Computed values

crystal	space group	system	theory	remark	Eb of interstitial S to the vacancy (no ZPE, Eb > 0 for attraction) [eV]	zero-point-corrected vacancy binding energy E_bind of interstitial S (ZPE from r2SCAN, positive when binding is favorable) [eV]
RhAl	Pm-3m	V_Al–S complex, S adjacent to 8 Rh and 5 Al	PBEsol on rescaled r²SCAN geometries	not checked against measurements; the small cell strains the interstitial, raising its energy	3.76	3.80
PtAl₂	Fm-3m	V_Pt–S complex, nearest neighbors of S: 8 Al	PBEsol on rescaled r²SCAN geometries	not checked against measurements; the lowest interstitial has a host atom off its site, which may take a high barrier to reach; in the undisturbed crystal it would dissolve less, bind to vacancies much more strongly and perhaps move faster	2.15	2.15